First-principles data

vdW-DF3-opt1 predicts that PdAu3Cu2In3 (space group P-62m) has a near-Fermi-level density of states (DOS, window half-width ≈ 0.2 eV) of 0.355 states/eV per atom. vdW-DF2 predicts that the (001) surface of RuBiAs (space group P21/c) (9.0-Å-thick slab) has a near-Fermi-level density of states (DOS, window half-width ≈ 0.2 eV) of 0.684 states/eV per atom. LDA gives a (0001) film of MoRu2 (about 13 Å thick, with Ni for the outermost Ru) a near-Fermi-level density of states (DOS, window half-width ≈ 0.2 eV) of 0.886 states/eV per atom. BEEF-vdW predicts that the (110) surface of Nb5In (space group P4/mmm) (9.6-Å-thick slab) has a near-Fermi-level density of states (DOS, window half-width ≈ 0.2 eV) of 1.166 states/eV per atom. r²SCAN predicts that the (0001) surface of TaCo2Ni (space group R-3m) (12.3 Å film) has a near-Fermi-level density of states (DOS, window half-width ≈ 0.2 eV) of 0.593 states/eV per atom, a spin polarization near the Fermi level of -69.25 % and a maximum atom-resolved spin moment of 1.169 μB. HSE06 predicts that the (100) surface of IrPdGe2 (space group Pmn21) (7.3-Å-thick slab) has a near-Fermi-level density of states (DOS, window half-width ≈ 0.2 eV) of 0.358 states/eV per atom. r²SCAN predicts that the (110) surface of InSnBi (space group F-43m) (7.8-Å-thick slab) has a near-Fermi-level density of states (DOS, window half-width ≈ 0.2 eV) of 0.367 states/eV per atom. vdW-DF-cx predicts that a sheet of TiZrTaSe6 (space group R3) (2 layers) has a near-Fermi-level density of states (DOS, window half-width ≈ 0.2 eV) of 0.458 states/eV per atom. PBEsol gives the (11-20) surface of Ge3Si2C (space group P3m1) (7.4-Å-thick slab) a near-Fermi-level density of states (DOS, window half-width ≈ 0.2 eV) of 0.244 states/eV per atom. TM predicts that the (100) surface of CaHfIr (space group P4/nmm) (4.5-Å-thick slab) (remark: doubtful) has a near-Fermi-level density of states (DOS, window half-width ≈ 0.2 eV) of 0.812 states/eV per atom. rev-vdW-DF2 gives the (001) surface of LaPtGe2 (space group Cmcm) (8.8-Å-thick slab) a near-Fermi-level density of states (DOS, window half-width ≈ 0.2 eV) of 0.490 states/eV per atom. r²SCAN predicts that the (311) surface of L12-ordered Au3Cu (7.2-Å-thick slab) has a near-Fermi-level density of states (DOS, window half-width ≈ 0.2 eV) of 0.271 states/eV per atom. PBEsol gives the (11-20) surface of SrMgGa4 (space group P-6m2) (4.4-Å-thick slab) (remark: doubtful) a near-Fermi-level density of states (DOS, window half-width ≈ 0.2 eV) of 0.772 states/eV per atom. PBEsol predicts that the (10-10) surface of YScPd2Ga2 (space group P-3m1) (11.4-Å-thick slab) has a near-Fermi-level density of states (DOS, window half-width ≈ 0.2 eV) of 0.798 states/eV per atom. PBEsol gives Sm2CN2O2 (space group P-3m1) a near-Fermi-level density of states (DOS, window half-width ≈ 0.2 eV) of 1.852 states/eV per atom, a spin polarization near the Fermi level of 100 % and a maximum atom-resolved spin moment of 4.952 μB. r²SCAN gives Fe2Co2Ni (space group I4mm) a near-Fermi-level density of states (DOS, window half-width ≈ 0.2 eV) of 0.814 states/eV per atom, a spin polarization near the Fermi level of -69.05 % and a maximum atom-resolved spin moment of 2.908 μB. HSE03 gives HfRhPdSn (space group F-43m) a near-Fermi-level density of states (DOS, window half-width ≈ 0.2 eV) of 0.468 states/eV per atom and an avg. Fermi velocity vF of 4.862 10⁵ m/s. HSE06 predicts that the (10-10) surface of Y3AuAl3Si2 (space group P-62m) (12.0-Å-thick slab) has a near-Fermi-level density of states (DOS, window half-width ≈ 0.2 eV) of 0.350 states/eV per atom. PBEsol predicts that the (11-20) surface of Ru4RhNi (space group P3m1) (5.3 Å film) has a near-Fermi-level density of states (DOS, window half-width ≈ 0.2 eV) of 1.625 states/eV per atom, a spin polarization near the Fermi level of -0.30 % and a maximum atom-resolved spin moment of 0.643 μB. r²SCAN+SOC gives the (101) surface of AuAgIn4 (space group P4/mmm) (11.3-Å-thick slab) a near-Fermi-level density of states (DOS, window half-width ≈ 0.2 eV) of 0.453 states/eV per atom. LDA gives Ta2Mo (space group I4/mmm) a near-Fermi-level density of states (DOS, window half-width ≈ 0.2 eV) of 0.944 states/eV per atom and an avg. Fermi velocity vF of 4.930 10⁵ m/s. HSE06 gives the (100) surface of Cu8Si (space group I4/mmm) (3.8 Å film) a near-Fermi-level density of states (DOS, window half-width ≈ 0.2 eV) of 0.270 states/eV per atom. HSE06 gives a (0001) film of Zr2CuZn6 (approximately 11 Å thick, indexed in the unit cell of the ordered structure) a near-Fermi-level density of states (DOS, window half-width ≈ 0.2 eV) of 0.648 states/eV per atom. r²SCAN+SOC predicts that the (001) surface of La2GaTe (space group Cmcm) (4.4-Å-thick slab) has a near-Fermi-level density of states (DOS, window half-width ≈ 0.2 eV) of 0.576 states/eV per atom.